Calculated properties

According to r²SCAN, Sc6BiAs2Te3 in C2/m has an E_form of -1.36 eV atom⁻¹. According to r²SCAN, Ca₂ZnGe₂ in C2/m has a bare Drude plasma energy of 1.51 eV, a minimum unscreened ħω_p over polarizations of 1.12 eV, a position of the lowest plasmon resonance of 13.90 eV, an absorptance averaged over the solar spectrum in the opaque limit of 52 %, a visible light transmittance of a 10 nm film of 20 % and a spectral width of the indefinite-permittivity range of 0.00 eV. According to r²SCAN, ThRhAl in P6̄2m has a shortest Rh–Al distance of 2.64 Å and a shortest Th–Rh distance of 2.99 Å. According to r2SCAN+rVV10, BaTeS2 in Imm2 has a principal EFG component Vzz at the S site of 23.8 ×10²¹ V/m², an EFG asymmetry (S) of 0.13, a size of the S NMR quadrupolar coupling CQ of 40.0 MHz and a frequency of the uppermost S NQR line of 20.0 MHz.